Simulation summary

amorphous HfO2 with 6.7 OH per nm², surface Hf atom (bonded to 6 O; 3.3 Å below the surface's top heavy atom; one of 4 alike) by HSE06 ΔSCF on r2SCAN+rVV10 geometries (remark: its lab check passed, but had no case like this; one small patch, and a learned potential made the glass; less sure for a transition metal in a compound) → XPS chemical shift of Hf 4f7/2 from the substrate component 0.28 eV
amorphous Si3N4 with areal densities of 4.3 × 10¹⁴ NH2/cm² and 4.3 × 10¹⁴ NH/cm², Hf atom (bonded to 4 Cl, and to 2 N of the surface) of intact adsorbed HfCl4, coverage 0.86 per nm² by PBEsol ΔSCF on r2SCAN+rVV10 geometries (remark: not checked against measurements; one small patch, and a learned potential made the glass; the surface is metastable, as it has a lower form; less sure, as electrons probably drifted into a level that the hole pulls down; less sure for a transition metal in a compound) → Hf 4f7/2 core-level shift with respect to Hf bound to 4 Cl atoms in gaseous HfCl4 -3.10 eV
hydroxylated α-cristobalite SiO2(101) (single silanols, 4.9 OH/nm²), Hf atom (in Br2HHfO; bonded to O and 2 Br, and to 2 O of the surface) of the adsorbed product of the step O-HfBr3* + H2O → O-HfBr2(OH)* + HBr (earlier: HfBr4 binds at O-H and loses Br as HBr), coverage 0.61 per nm² by r2SCAN ΔSCF on r2SCAN+rVV10 geometries (remark: not checked against measurements; the product may have lower forms; less sure for a transition metal in a compound) → Hf 4f7/2 core-level shift with respect to Hf bound to 4 Br atoms in gaseous HfBr4 -1.33 eV, Hf 4f7/2 CLS in the initial-state approximation, relative to Hf bonded to 4 Br in an isolated HfBr4 molecule -1.16 eV, final-state contribution to the Hf 4f7/2 core-level shift relative to Hf bonded to 4 Br in gas-phase HfBr4 -0.17 eV
hydrogen-passivated Si(100)-2×1 surface with a single H on every dimer atom, Hf atom (in C9H17HfN2; bonded to 2 N and 5 C, and to Si of the surface) of the adsorbed product of the step Si-H* + HfCp(NMe2)3 → Si-Hf(C5H5)(NMe2)2* + HNMe2, coverage 0.85 per nm² by r2SCAN ΔSCF on r2SCAN+rVV10 geometries (remark: not checked against measurements; the product may have lower forms; less sure for a transition metal in a compound) → hafnium 4f7/2 binding energy minus that of hafnium bonded to 3 nitrogen and 5 carbon atoms in gaseous HfCp(NMe2)3 -0.10 eV, initial-state part of the Hf 4f7/2 shift (relative to Hf bonded to 3 N and 5 C in gaseous HfCp(NMe2)3) 1.30 eV, final-state (screening) part of the Hf 4f7/2 shift (relative to Hf bonded to 3 N and 5 C in gaseous HfCp(NMe2)3) -1.40 eV